DFT results

Interstitial H in MgO [Fm-3m] (charge +1, no free-carrier scattering, 1e20 defects/cm³) was studied in PBEsol (partly with r2SCAN force constants) + T-matrix and Boltzmann transport (remark: the same calculation in r2SCAN missed its lab check on dopants that give free carriers; the defect's scattering is probably a little low), where its mean phonon-defect scattering rate at 2 THz (force-constant perturbation only) equals 1.6 ns⁻¹, its mean phonon-defect scattering rate at 3 THz (force-constant perturbation only) equals 9.7 ns⁻¹, its mean phonon-defect scattering rate at 4 THz (force-constant perturbation only) equals 38 ns⁻¹, its mean phonon-defect scattering rate at 6 THz (force-constant perturbation only) equals 120 ns⁻¹, its mean phonon-defect scattering rate at 8 THz (force-constant perturbation only) equals 85 ns⁻¹ and its mean phonon-defect scattering rate at 12 THz (force-constant perturbation only) equals 130 ns⁻¹.
Substitutional nitrogen in cubic diamond (carbon) (charge -1, no free-carrier scattering, 1e20 defects/cm³) was studied in HSE06 (partly with r2SCAN force constants) + T-matrix and Boltzmann transport (remark: the same calculation in r2SCAN missed its lab check on dopants that give free carriers; from a small supercell, whose images affect the defect strongly), where its mean phonon-defect scattering rate at 4 THz (force-constant perturbation only) equals 0.21 ns⁻¹, its mean phonon-defect scattering rate at 6 THz (force-constant perturbation only) equals 1.2 ns⁻¹, its mean phonon-defect scattering rate at 8 THz (force-constant perturbation only) equals 4.6 ns⁻¹, its mean phonon-defect scattering rate at 12 THz (force-constant perturbation only) equals 43 ns⁻¹, its mean phonon-defect scattering rate at 16 THz (force-constant perturbation only) equals 130 ns⁻¹ and its mean phonon-defect scattering rate at 24 THz (force-constant perturbation only) equals 63 ns⁻¹.
Co on Ga's site in beta-Ga2O3 [C2/m] (octahedral Ga site, neutral, 1e20 defects/cm³) was studied in HSE06 (partly with r2SCAN force constants) + T-matrix and Boltzmann transport (remark: the same calculation in r2SCAN missed its lab check; the longest shear waves are probably too slow), where its mean phonon-defect scattering rate at 1 THz (force-constant perturbation only) equals 0.068 ns⁻¹.
Within HSE06 (partly with r2SCAN force constants) + T-matrix and Boltzmann transport, arsenic in an interstitial position in 3C-silicon carbide (charge +1, 2 unpaired electrons, no free-carrier scattering, 1e20 defects/cm³) (remark: the same calculation in r2SCAN missed its lab check on dopants that give free carriers; the defect's scattering is probably a little low; leaves out scattering by the defect's spin or reorientation; rough, as a distortion around the defect is nearly unstable) is found to have a mean phonon-defect scattering rate at 2 THz (force-constant perturbation only) of 1.8 ns⁻¹, a mean phonon-defect scattering rate at 3 THz (force-constant perturbation only) of 22 ns⁻¹, a mean phonon-defect scattering rate at 4 THz (force-constant perturbation only) of 290 ns⁻¹, a mean phonon-defect scattering rate at 6 THz (force-constant perturbation only) of 170 ns⁻¹, a mean phonon-defect scattering rate at 8 THz (force-constant perturbation only) of 200 ns⁻¹ and a mean phonon-defect scattering rate at 12 THz (force-constant perturbation only) of 120 ns⁻¹.
Within PBEsol (partly with r2SCAN force constants) + T-matrix and Boltzmann transport, a substitutional tin impurity at the phosphorus site in gallium(III) phosphide (charge -1, no free-carrier scattering, 1e20 defects/cm³) (remark: the same calculation in r2SCAN missed its lab check on dopants that give free carriers; the defect's scattering is probably a little low) is found to have a mean phonon-defect scattering rate at 0.5 THz (force-constant perturbation only) of 0.0057 ns⁻¹, a mean phonon-defect scattering rate at 1 THz (force-constant perturbation only) of 0.11 ns⁻¹, a mean phonon-defect scattering rate at 1.5 THz (force-constant perturbation only) of 0.85 ns⁻¹, a mean phonon-defect scattering rate at 2 THz (force-constant perturbation only) of 7.9 ns⁻¹ and a mean phonon-defect scattering rate at 3 THz (force-constant perturbation only) of 57 ns⁻¹.
Within r2SCAN + T-matrix and Boltzmann transport, hydrogen in an interstitial position in zinc(II) oxide (charge +1, no free-carrier scattering, 1e20 defects/cm³) (remark: this method missed its lab check on dopants that give free carriers; the defect's scattering is probably a little low; rough, as an atom is too loosely held to be harmonic) is found to have a mean phonon-defect scattering rate at 1.5 THz (force-constant perturbation only) of 150 ns⁻¹, a mean phonon-defect scattering rate at 2 THz (force-constant perturbation only) of 74 ns⁻¹, a mean phonon-defect scattering rate at 3 THz (force-constant perturbation only) of 56 ns⁻¹ and a mean phonon-defect scattering rate at 4 THz (force-constant perturbation only) of 53 ns⁻¹.
Mg on B's site in BN [F-43m] (charge -1, no free-carrier scattering, 1e20 defects/cm³) was studied in r2SCAN + T-matrix and Boltzmann transport (remark: this method missed its lab check on dopants that give free carriers; the defect's scattering is probably a little low), where its mean phonon-defect scattering rate at 3 THz (force-constant perturbation only) equals 0.17 ns⁻¹, its mean phonon-defect scattering rate at 4 THz (force-constant perturbation only) equals 0.58 ns⁻¹, its mean phonon-defect scattering rate at 6 THz (force-constant perturbation only) equals 3.7 ns⁻¹, its mean phonon-defect scattering rate at 8 THz (force-constant perturbation only) equals 19 ns⁻¹, its mean phonon-defect scattering rate at 12 THz (force-constant perturbation only) equals 230 ns⁻¹ and its mean phonon-defect scattering rate at 16 THz (force-constant perturbation only) equals 130 ns⁻¹.
Within HSE06 (partly with r2SCAN force constants) + T-matrix and Boltzmann transport, a substitutional bismuth impurity at the phosphorus site in indium(III) phosphide (neutral, 1e20 defects/cm³) (remark: the same calculation in r2SCAN missed its lab check) is found to have a mean phonon-defect scattering rate at 0.5 THz (force-constant perturbation only) of 0.011 ns⁻¹, a mean phonon-defect scattering rate at 1 THz (force-constant perturbation only) of 0.30 ns⁻¹, a mean phonon-defect scattering rate at 1.5 THz (force-constant perturbation only) of 8.7 ns⁻¹, a mean phonon-defect scattering rate at 2 THz (force-constant perturbation only) of 49 ns⁻¹ and a mean phonon-defect scattering rate at 3 THz (force-constant perturbation only) of 30 ns⁻¹.
Chromium in an interstitial position in silicon (charge +1, 5 unpaired electrons, no free-carrier scattering, 1e20 defects/cm³) was studied in HSE06 (partly with r2SCAN force constants) + T-matrix and Boltzmann transport (remark: the same calculation in r2SCAN missed its lab check on dopants that give free carriers; leaves out scattering by the defect's spin or reorientation), where its mean phonon-defect scattering rate at 1 THz (force-constant perturbation only) equals 0.0037 ns⁻¹, its mean phonon-defect scattering rate at 1.5 THz (force-constant perturbation only) equals 0.019 ns⁻¹, its mean phonon-defect scattering rate at 2 THz (force-constant perturbation only) equals 0.065 ns⁻¹, its mean phonon-defect scattering rate at 3 THz (force-constant perturbation only) equals 0.80 ns⁻¹, its mean phonon-defect scattering rate at 4 THz (force-constant perturbation only) equals 16 ns⁻¹ and its mean phonon-defect scattering rate at 6 THz (force-constant perturbation only) equals 42 ns⁻¹.